Simulation summary

NH2 on PF3-precovered Rh(111) (3.0 PF3/nm²), slab cell with a surface area of 1.01 nm² | rev-vdW-DF2 | nearest surface Rh distance from adsorbate N 2.06 Å | internal N-H bond length of the adsorbate 1.03 Å